Calculated properties

| compound | space group | theory | result |
|---|---|---|---|
| Ta4NbW3 | Pmmm | DFT (r2SCAN) | avg. Bader charge (Ta) 0.53 e; avg. Bader charge (Nb) 0.25 e; avg. Bader charge (W) -0.78 e |
| AuIn3Ti4 | P4/mmm | DFT (r2SCAN) | minimum titanium–gold bond distance d_min 2.84 Å; minimum In–In interatomic distance 2.98 Å; minimum Ti–Ti interatomic distance 2.98 Å |
| In7Pt2Sr | I4/mmm | DFT (r2SCAN) | avg. Bader charge (Sr) 1.24 e; avg. Bader charge (Pt) -1.29 e; avg. Bader charge (In) 0.19 e |
| Rb2BaCu2H6 | C2/m | DFT (r2SCAN) | energy offset between the first and second valence bands 0.04 eV |
| Mg2Rh5Si2As | P4/mbm | DFT (r2SCAN) | average imaginary part of the interband relative permittivity (800–2500 nm) 36 |
| Pd2CuIn | Pmmn | DFT (r2SCAN) | plasma energy 6.94 eV; rms band velocity at the Fermi level 9.86 ×10⁵ m/s; ρ0λ product 10.3 ×10⁻¹⁶ Ω m²; min. plasma freq. 5.71 eV; highest plasma frequency ωp in any direction 7.58 eV; product of resistivity and electron mean free path along the most favourable axis 8.52 ×10⁻¹⁶ Ω m² |
| CuRhZr4 | Cmmm | DFT (r2SCAN) | cell volume per atom 19.3 Å³ per atom |
| C2H8NO2P | P21/c | r2SCAN+rVV10 | Vzz(P) 1.46 ×10²¹ V/m²; asymmetry parameter of the electric field gradient at P 0.85; Vzz(N) 3.39 ×10²¹ V/m²; asymmetry parameter of the electric field gradient at N 0.14; modulus of the nitrogen nuclear quadrupole coupling e²Qq/h 1.67 MHz; N NQR frequency ν_NQR (highest line) 1.31 MHz |